Computed values

Within r2SCAN+rVV10, the reaction Si-H* + SiH3(NiPr2) → Si-NiPr2* + SiH4 (ligand's swap with surface hydrogen) on H-saturated Si(100)-2×1 (two H per dimer, one on each Si) (1.18 nm² cell) is found to have a TS bond length of the new Si-N bond of 1.92 angstrom, a TS bond length of the new Si-H bond of 1.63 angstrom, a TS bond length of the scissile Si-H bond of 1.96 angstrom and a TS bond length of the scissile Si-N bond of 2.02 angstrom.